Computed values

PBEsol predicts that CsAgO2 [Cmcm] has a phonon frequency ω of the strongest Raman-active mode with ω > 50 cm⁻¹ of 529 cm⁻¹, a scattering efficiency S of the strongest band at Raman shifts above 50 cm⁻¹ of 875.8 10⁻⁹ per cm and steradian, a total Raman scattering efficiency above 50 cm⁻¹ (excluding LO modes) of 2317.5 10⁻⁹ per cm and steradian, a fraction of the total integrated Raman intensity in the strongest peak of 38 % and a highest Γ-point phonon frequency without LO–TO splitting of 584 cm⁻¹.

PBEsol predicts that IrLaS6 [R-3] has a phonon frequency ω of the strongest Raman-active mode with ω > 50 cm⁻¹ of 448 cm⁻¹, a scattering efficiency S of the strongest band at Raman shifts above 50 cm⁻¹ of 6772.2 10⁻⁹ per cm and steradian, a total Raman scattering efficiency above 50 cm⁻¹ (excluding LO modes) of 18347.1 10⁻⁹ per cm and steradian, an integrated intensity of the dominant Raman line normalised to the sum over all lines above 50 cm⁻¹ (LO lines excluded) of 37 % and a highest Γ-point phonon frequency without LO–TO splitting of 467 cm⁻¹.

PBEsol gives LiBCl4 [I-4] a phonon frequency ω of the strongest Raman-active mode with ω > 50 cm⁻¹ of 399 cm⁻¹, a scattering efficiency S of the strongest band at Raman shifts above 50 cm⁻¹ of 60.4 10⁻⁹ per cm and steradian, a total Raman scattering efficiency above 50 cm⁻¹ (excluding LO modes) of 167.8 10⁻⁹ per cm and steradian, a fraction of the total integrated Raman intensity in the strongest peak of 36 % and a highest Γ-point phonon frequency without LO–TO splitting of 672 cm⁻¹.

PBEsol predicts that Cs2F6NaRh [Fm-3m] has a phonon frequency ω of the strongest Raman-active mode with ω > 50 cm⁻¹ of 200 cm⁻¹, a scattering efficiency S of the strongest band at Raman shifts above 50 cm⁻¹ of 74.4 10⁻⁹ per cm and steradian, a total Raman scattering efficiency above 50 cm⁻¹ (excluding LO modes) of 162.4 10⁻⁹ per cm and steradian, an integrated intensity of the dominant Raman line normalised to the sum over all lines above 50 cm⁻¹ (LO lines excluded) of 46 % and a highest Γ-point phonon frequency without LO–TO splitting of 510 cm⁻¹.